compound  case  method  remark  result
CN* → C* + N* on Mo(321)  -  RPBE//rev-vdW-DF2  -  forward barrier Ea,fwd, referenced to the adsorbed reactant 1.14 eV
side-chain bond scission in cyclo[C(CH(CH2)2)CCHC(CH3)(O)CCH]* to form cyclo[C(CH(CH)(CH2))CCHC(CH3)(O)CCH]* and H* on Ru(10-15)  -  optB88-vdW//rev-vdW-DF2  the same calculation in rev-vdW-DF2 missed its lab check  forward barrier Ea,fwd, referenced to the adsorbed reactant 0.49 eV
reaction Cu(hfac)(vtms)* → Cu(CF3C(O)CC(CF3)O)(vtms)* + H* on Al-terminated θ-CuAl2(001)  hfac: hexafluoroacetylacetonate, vtms: vinyltrimethylsilane, SiC5H12  RPBE//rev-vdW-DF2  it probably has a faster way to split  forward barrier Ea,fwd, referenced to the adsorbed reactant 2.16 eV; transition-state energy relative to the gas-phase reactant 0.92 eV
the reaction NO* → N* + O* on Rh(211)  -  r²SCAN+rVV10//rev-vdW-DF2  the same calculation in rev-vdW-DF2 missed its lab check; the slab's lower magnetic state isn't used  forward barrier Ea,fwd, referenced to the adsorbed reactant 0.46 eV
CH3(ads) → CH2(ads) + H(ads) on Si-terminated IrSi(011) (axes b < a < c)  -  optB88-vdW//rev-vdW-DF2  the same calculation in rev-vdW-DF2 missed its lab check  forward barrier Ea,fwd, referenced to the adsorbed reactant 1.16 eV
surface reaction cyclo[CH2CH2CH2CH2CH2CH2CHCH](ads) → cyclo[CH2CH2CH2CHCH2CH2CHCH](ads) + H(ads) on Ir(211)  -  optB88-vdW//rev-vdW-DF2  the same calculation in rev-vdW-DF2 missed its lab check  forward barrier Ea,fwd, referenced to the adsorbed reactant 0.71 eV; transition-state energy relative to the gas-phase reactant -1.62 eV